Calculated properties

## aqueous-phase reaction Si(SiH3)(SnH3)(OH)-SiH3 + HF2⁻ (Si–Si cleavage, SiGeSn cluster model), 3 further explicit waters, etchant at 1 mol/L, associative path
LC-ωPBE-D3(BJ)/SMD//B3LYP-D4 results
remark: this method missed its lab check; no saddle was found, so a constrained structure stands in for it
Gibbs energy change from the separated reactants to transition state 2 (Si–Si bond scission) at 25 °C: 91.0 kJ mol⁻¹

## aqueous-phase rupture of the Ge–Si linkage in Ge(SiH3)2(OH)-SiH3, a cluster mimicking SiGe, by OH⁻ in the presence of N(CH3)4⁺, 3 further explicit waters, etchant at 1 mol/L, its parts already together, associative path
ωB97M-V/SMD//B3LYP-D4 results
remark: this method missed its lab check; no saddle was found, so a constrained structure stands in for it
Gibbs free energy of TS2 (Ge–Si bond cleavage) relative to the separated reactants at 25 °C: 80.9 kJ mol⁻¹

## breaking of the Si-N bond in a cluster model of SiCN, Si(CH2SiH3)(OH)2-NHSiH3, by H3PO4 with H3O⁺ participation in the aqueous phase, 3 further explicit waters, etchant at 1 mol/L, its parts already together, associative path
r2SCAN-D4/SMD//B3LYP-D4 results
remark: this method missed its lab check; in ωB97M-V/SMD it lies below a neighboring minimum, so is no barrier from that side
Gibbs free energy of TS2 (Si–N bond cleavage) relative to the separated reactants at 25 °C: 7.5 kJ mol⁻¹

## aqueous-phase scission of the tin–oxygen bond in Sn(OH)3-OSn(OH)3 (a molecular model for SnO2) by H2O2 (whose oxygen–oxygen bond stays intact), 3 further explicit waters, etchant at 1 mol/L, a path on which the metal first binds the new group
r2SCAN-D4/SMD//B3LYP-D4 results
remark: this method missed its lab check; in ωB97M-V/SMD it lies below a neighboring minimum, so is no barrier from that side; includes the metal's uptake of water; the metal may hold too few waters; forms with a further bridge, which can be much lower, were left out
G(TS2) − G(separated reactants) for H transfer at 25 °C: -98.4 kJ mol⁻¹

## reaction Si(SiH3)2(OH)-SiH3 + H2O (Si-Si cleavage, aqueous, Si cluster model), 6 further explicit waters, in pure water, associative path
r2SCAN-D4/SMD//B3LYP-D4 results
remark: this method missed its lab check
G(TS2) − G(separated reactants) for H transfer at 25 °C: 84.4 kJ mol⁻¹

## the aqueous cleavage of the Si-O bond of Si(OH)2-O in the ring Si(OH)2O(SiH2O)4 (a cluster model of SiO2) by HF2⁻, 3 further explicit waters, etchant at 1 mol/L, associative path
r2SCAN-D4/SMD//B3LYP-D4 results
remark: this method missed its lab check; no saddle was found, so a constrained structure stands in for it
free-energy change from the separated reactants to the second transition state (Si–O bond scission accompanied by hydrogen transfer) at 25 °C: 34.3 kJ mol⁻¹

## aqueous-phase scission of the hafnium–oxygen bond in Hf(OH)3-OHf(OH)3 (a molecular model for HfO2) by H2O2 (whose oxygen–oxygen bond stays intact), 3 further explicit waters, etchant at 1 mol/L, a path on which the metal first binds the new group
r2SCAN-D4/SMD//B3LYP-D4 results
remark: this method missed its lab check; in ωB97M-V/SMD it lies below a neighboring minimum, so is no barrier from that side; includes the metal's uptake of water; the metal may hold too few waters; forms with a further bridge, which can be much lower, were left out
G(TS2) − G(separated reactants) for H transfer at 25 °C: -105.8 kJ mol⁻¹
ΔG‡ for H transfer via TS3 measured from the separated reactants at 25 °C: -129.0 kJ mol⁻¹

## Si–N scission of a water-solvated silicon nitride cluster (Si(NH2)3-NHSiF3) by HF in combination with the H3O⁺ cation, 3 further explicit waters, etchant at 1 mol/L, its parts already together, associative path
LC-ωPBE-D3(BJ)/SMD//B3LYP-D4 results
remark: this method missed its lab check; in ωB97M-V/SMD it lies below a neighboring minimum, so is no barrier from that side
Gibbs free energy of TS2 (2 H transfers) relative to the separated reactants at 25 °C: -69.2 kJ mol⁻¹

## the aqueous cleavage of the Ga-P bond of Ga(OH)2(H2O)-PH2 (a cluster model of GaP) by water, 1 further explicit water, in pure water, hydrolysis
PBE0-D3(BJ)/SMD//B3LYP-D4 results
remark: this method missed its lab check; in ωB97M-V/SMD it lies below a neighboring minimum, so is no barrier from that side; includes the metal's uptake of water; the metal may hold too few waters
Gibbs free energy of TS2 (Ga–P bond cleavage) relative to the separated reactants at 25 °C: 18.4 kJ mol⁻¹

## the aqueous cleavage of the Si-O bond of Si(OSiH3)(CH3)2-OSiH3 (a cluster model of a low-k organosilicate) by HF with H3PO4, 3 further explicit waters, etchant at 1 mol/L, its parts already together, associative path
r2SCAN-D4/SMD//B3LYP-D4 results
remark: this method missed its lab check; in ωB97M-V/SMD it lies below a neighboring minimum, so is no barrier from that side
free-energy change from the separated reactants to the second transition state (Si–O bond scission accompanied by hydrogen transfer) at 25 °C: 72.4 kJ mol⁻¹

## the aqueous cleavage of the Si-N bond of Si(NH2)2(OH)-N(SiH3)2 (a cluster model of silicon nitride) by HO2⁻ (keeping its O-O bond), 3 further explicit waters, etchant at 1 mol/L, associative path
LC-ωPBE-D3(BJ)/SMD//B3LYP-D4 results
remark: this method missed its lab check; in ωB97M-V/SMD it lies below a neighboring minimum, so is no barrier from that side
G(TS2) − G(separated reactants) for H transfer at 25 °C: 45.3 kJ mol⁻¹

## Si–Si bond breaking by F⁻ attack on Si(OH)3-Si(SiH3)3 in water (cluster model for Si), 3 further explicit waters, etchant at 1 mol/L, associative path
r2SCAN-D4/SMD//B3LYP-D4 results
remark: this method missed its lab check; the vibrations don't confirm a saddle
Gibbs energy change from the separated reactants to transition state 2 (Si–Si bond scission) at 25 °C: 23.7 kJ mol⁻¹

## HF-mediated cleavage of the Si–N bond in the Si-rich SiN_x cluster Si(SiH3)3–NHSiH3 in aqueous solution, 3 further explicit waters, etchant at 1 mol/L, associative path
r2SCAN-D4/SMD//B3LYP-D4 results
remark: this method missed its lab check; no saddle was found, so a constrained structure stands in for it
Gibbs free energy of TS2 (Si–N bond cleavage) relative to the separated reactants at 25 °C: 15.5 kJ mol⁻¹

## Si–Cl bond-breaking reaction of Si(SiH3)3–Cl, a cluster model for Si following halogen-based etching, with HF2⁻(aq), 2 further explicit waters, etchant at 1 mol/L, associative path
DLPNO-CCSD(T)/CBS//B3LYP-D4 plus ωB97M-V/SMD solvation results
remark: this method missed its lab check; no saddle was found, so a constrained structure stands in for it
Gibbs free energy of TS2 (Si–Cl bond cleavage) relative to the separated reactants at 25 °C: -4.3 kJ mol⁻¹

## aqueous cleavage of the Si-O bond of Si(OH)3-OB(OH)3⁻ (a cluster model of borosilicate glass) by water (helped by NH3), 3 further explicit waters, etchant at 1 mol/L, associative path
ωB97M-V/C-PCM//B3LYP-D4 results
remark: this method missed its lab check; in ωB97M-V/SMD it lies below a neighboring minimum, so is no barrier from that side
G(TS2) − G(separated reactants) for H transfer at 25 °C: 50.8 kJ mol⁻¹

## breaking of the Si-O bond in a cluster model of SiO2, Si(OH)F2-OSiH3, on reaction with HF in the aqueous phase, 2 further explicit waters, etchant at 1 mol/L, associative path
LC-ωPBE-D3(BJ)/SMD//B3LYP-D4 results
remark: this method missed its lab check; in ωB97M-V/SMD it lies below a neighboring minimum, so is no barrier from that side
G(TS2) − G(separated reactants) for H transfer at 25 °C: 27.6 kJ mol⁻¹